Simulation summary

Task: estimate the r²SCAN result for ScZr2Bi [Cmcm].
Answer: position of the reflectivity dip 610 nm and reflectance R(λ_dip) 45 %